one Ar atom on free-standing graphene with a divacancy whose 4 rim atoms are replaced by O; rev-vdW-DF2 on r2SCAN+rVV10 geometries (remark: r2SCAN+rVV10 missed its lab check on the few such cases measured); E_ad at the equilibrium physisorption distance (negative means bound) -0.111 eV
clean InN(11-20), reaction GaCH3(g) → GaCH3* (adsorption of a growth species), 1.40 nm² cell; RPBE//r2SCAN+rVV10 (remark: not checked against measurements); adsorption energy E_ad (more negative means stronger binding) -1.62 eV
BH3/α-cristobalite SiO2(101), single-silanol density 4.9 nm⁻², molecular adsorption, coverage 0.61 nm⁻²; RPBE-D3//r2SCAN+rVV10 (remark: the same calculation in r2SCAN+rVV10 missed its lab check); energy of adsorption from half an isolated B2H6 molecule 0.24 eV
BH3 adsorbed on OH-terminated amorphous Al2O3 (7.2 OH nm⁻²), molecular adsorption, coverage 0.90 nm⁻²; HSE06-D3//r2SCAN+rVV10 (remark: not checked against measurements; one small patch, and a learned potential made the glass; the surface is metastable, as it has a lower form; a bond of the surface opens); energy of adsorption from half an isolated B2H6 molecule -0.66 eV
bare GaAs(111)B-(2×2), reaction GaCH3(g) → GaCH3* (adsorption of a growth species), 1.66 nm² surface cell; r2SCAN+rVV10 (remark: not checked against measurements; a bond of the slab itself opens); adsorption energy E_ad (more negative means stronger binding) -2.02 eV
one H2 molecule on freestanding O-doped porous graphene (pore of one missing six-atom ring, 6 substitutional O atoms at the rim); RPBE-D3(0) on r2SCAN+rVV10 geometries (remark: r2SCAN+rVV10 missed its lab check on the few such cases measured); E_ad at the equilibrium physisorption distance (negative means bound) -0.075 eV
adsorbed O atom on NiAl(110) with mixed Al–Ni termination, lowest-energy site at a coverage of 1.4 O/nm²; RPBE on rescaled rev-vdW-DF2 geometries (remark: the same calculation in rev-vdW-DF2 missed its lab check on pure metals); O adsorption energy E_ads referenced to gas-phase H2O minus H2 (negative values are exothermic) -0.45 eV
clean Cu2O(111) with adsorbed AlCl3, molecular adsorption, coverage 0.81 nm⁻²; r2SCAN+rVV10 (remark: not checked against measurements; distant slab atoms move, so it may depend on the cell's size; the surface is metastable, as it has a lower form); energy of adsorption from half an isolated Al2Cl6 molecule -2.71 eV